Calculated properties

* hexagonal zinc oxide (space group P6₃mc), wurtzite phase, tensile loading in the [21̄1̄0] direction under 4 GPa constant confining pressure, remaining stresses relaxed, stress and strain measured from the hydrostatically compressed state: r2SCAN distance between the Zn-O neighbours that the load stretches most (at 12.5% tensile strain) 1.983 Å, distance between the Zn-O neighbours that the load stretches most (at 15% tensile strain) 1.990 Å, distance between the Zn-O neighbours that the load stretches most (at 15.4% tensile strain) 1.992 Å, distance between the Zn-O neighbours that the load stretches most (at 15.8% tensile strain) 1.993 Å, distance between the Zn-O neighbours that the load stretches most (at 17.5% tensile strain) 1.999 Å